Computed values

Within HSE, the (110) surface of YRhGe (Pnma) (5.4 Å film) is found to have a DOS within ~0.2 eV of EF of 0.427 states/eV per atom.

Within HSEsol, the CuAuSn (110) surface (F4̄3m, no. 216) (thickness t = 8.6 Å) (remark: doubtful) is found to have a DOS within ~0.2 eV of EF of 0.278 states/eV per atom.

the TiIrAu (100) surface (C2/m, no. 12) (thickness t = 17.4 Å) was studied in GGA-PBEsol, where its DOS within ~0.2 eV of EF equals 0.801 states/eV per atom.

the TiNbMo₂N₄ (112̄0) surface (P6̄m2, no. 187) (thickness t = 4.3 Å) was studied in HISS, where its DOS within ~0.2 eV of EF equals 0.448 states/eV per atom.

Within GGA-PBEsol, a (010) film of Mn3Fe2Co (about 8 Å thick (on the ordered crystal's own axes), with Pt for the outermost Mn) (remark: doubtful) is found to have a DOS within ~0.2 eV of EF of 1.158 states/eV per atom.

Within HSE, the Pd₅Cu₄ (101) surface (I4/mmm, no. 139) (thickness t = 10.1 Å) is found to have a DOS within ~0.2 eV of EF of 0.391 states/eV per atom.

Within HSE, the Nb₅Cr₄Fe (101) surface (P4/mmm, no. 123) (thickness t = 9.0 Å) is found to have a DOS within ~0.2 eV of EF of 0.566 states/eV per atom, a spin polarisation in the vicinity of the Fermi level of -28.83 % and a maximum local spin moment of 3.826 Bohr magnetons.

The (11-20) surface of Mn3Fe4 (R3m) (6.1 Å film) was studied in GGA-PBEsol (remark: not the ground state; doubtful), where its DOS within ~0.2 eV of EF equals 1.312 states/eV per atom, its spin polarisation in the vicinity of the Fermi level equals 3.35 % and its maximum local spin moment equals 2.825 Bohr magnetons.

Within HSE, the Cu₆Zn (101̄1) surface (R3̄, no. 148) (thickness t = 4.2 Å) is found to have a DOS within ~0.2 eV of EF of 0.244 states/eV per atom.

Within BLYP, a thin film exposing the (100) face of LaCoNiP₂ (thickness of about 8 Å, with substitution of the outermost La by Y) is found to have a DOS within ~0.2 eV of EF of 0.648 states/eV per atom.

Within GGA-PBEsol, Ti2Sn (Cmcm) is found to have a DOS within ~0.2 eV of EF of 1.155 states/eV per atom.

the Ta₃Mo (110) surface (Fm3̄m, no. 225) (thickness t = 6.9 Å) was studied in r²SCAN, where its DOS within ~0.2 eV of EF equals 1.101 states/eV per atom.

Within GGA-PBEsol, MoRh3Zn2 (P4/mmm) is found to have a DOS within ~0.2 eV of EF of 0.611 states/eV per atom, a Voigt–Reuss–Hill shear modulus of 100.3 GPa, an E_VRH of 262.1 GPa, a stiffness matrix element C11 of 380.6 GPa, a stiffness matrix element C12 of 126.2 GPa and a stiffness matrix element C13 of 194.3 GPa.

the Ti₅Nb (010) surface (Amm2, no. 38) (thickness t = 9.8 Å) was studied in BEEF-vdW, where its DOS within ~0.2 eV of EF equals 1.510 states/eV per atom.

the Au₂Ag (100) surface (Cmcm, no. 63) (thickness t = 8.2 Å) was studied in HSE, where its DOS within ~0.2 eV of EF equals 0.254 states/eV per atom.

Within r²SCAN, the Ag₂In₃Sn₂ (110) surface (C2/m, no. 12) (thickness t = 8.4 Å) (remark: doubtful) is found to have a DOS within ~0.2 eV of EF of 0.357 states/eV per atom.

the MgFeRhPt (110) surface (F4̄3m, no. 216) (thickness t = 8.6 Å) was studied in r²SCAN, where its DOS within ~0.2 eV of EF equals 0.407 states/eV per atom, its spin polarisation in the vicinity of the Fermi level equals -50.36 % and its maximum local spin moment equals 3.481 Bohr magnetons.

the CaScSe₂ (101̄0) surface (R3̄m, no. 166) (thickness t = 4.5 Å) was studied in SOGGA, where its DOS within ~0.2 eV of EF equals 0.757 states/eV per atom.

The (101) surface of Hf2PdCu2 (P4/mbm) (12.3 Å film) was studied in r²SCAN, where its DOS within ~0.2 eV of EF equals 0.768 states/eV per atom.

The (101) surface of Mn2FeB2 (P4/mbm) (6.4 Å film) was studied in HISS, where its DOS within ~0.2 eV of EF equals 0.117 states/eV per atom, its spin polarisation in the vicinity of the Fermi level equals 72.07 % and its maximum local spin moment equals 3.838 Bohr magnetons.

MgPt₅Pd₂ (I4/mmm, no. 139) was studied in GGA-PBEsol, where its DOS within ~0.2 eV of EF equals 1.012 states/eV per atom, its Voigt–Reuss–Hill shear modulus equals 90.09 GPa, its E_VRH equals 238.9 GPa, its stiffness matrix element C11 equals 310.1 GPa, its stiffness matrix element C12 equals 197.6 GPa and its stiffness matrix element C13 equals 182.1 GPa.

Within r2SCAN+rVV10, Ti5In4Al (P4/mmm) is found to have a DOS within ~0.2 eV of EF of 0.741 states/eV per atom.

Within HSE, the (0001) surface of Fe3Pt (P63/mmc) (10.6 Å film) (remark: doubtful: the cells may be in different spin or electronic states, so their differences needn't come from the stated change) is found to have a DOS within ~0.2 eV of EF of 0.262 states/eV per atom, a spin polarisation in the vicinity of the Fermi level of -11.88 % and a maximum local spin moment of 3.393 Bohr magnetons.

the FeCu₂Al₄ (0001) surface (R3̄m, no. 166) (thickness t = 13.2 Å) was studied in GGA-PBEsol, where its DOS within ~0.2 eV of EF equals 0.415 states/eV per atom, its spin polarisation in the vicinity of the Fermi level equals 32.76 % and its maximum local spin moment equals 0.692 Bohr magnetons.

Within r²SCAN, a thin film exposing the (101) face of Pt₃Ga (thickness of about 9 Å, with substitution of the outermost Pt by Ni) is found to have a DOS within ~0.2 eV of EF of 0.603 states/eV per atom, a spin polarisation in the vicinity of the Fermi level of -39.97 % and a maximum local spin moment of 0.779 Bohr magnetons.

Within r²SCAN, the TaW₂Mo (010) surface (Immm, no. 71) (thickness t = 6.7 Å) is found to have a DOS within ~0.2 eV of EF of 0.913 states/eV per atom.

The (100) surface of Pt2Cu5Ge (Pbam) (10.5 Å film) was studied in HSE, where its DOS within ~0.2 eV of EF equals 0.229 states/eV per atom.

Within r2SCAN+SOC, the Zr₄C₂SbS (112̄0) surface (P6̄m2, no. 187) (thickness t = 5.1 Å) is found to have a DOS within ~0.2 eV of EF of 0.452 states/eV per atom.

the RhNiP (100) surface (P4/nmm, no. 129) (thickness t = 3.5 Å) was studied in GGA-PBEsol, where its DOS within ~0.2 eV of EF equals 0.466 states/eV per atom.

Within optPBE-vdW, the (11-20) surface of FeCo3Ni3 (R3m) (6.1 Å film) is found to have a DOS within ~0.2 eV of EF of 1.229 states/eV per atom, a spin polarisation in the vicinity of the Fermi level of -73.94 % and a maximum local spin moment of 2.868 Bohr magnetons.

Within BEEF-vdW, the La₃In₂Ga₂ (010) surface (C2/m, no. 12) (thickness t = 4.1 Å) is found to have a DOS within ~0.2 eV of EF of 1.287 states/eV per atom.

Within r2SCAN+rVV10, SrNiAl2 (Cmcm) is found to have a DOS within ~0.2 eV of EF of 0.463 states/eV per atom.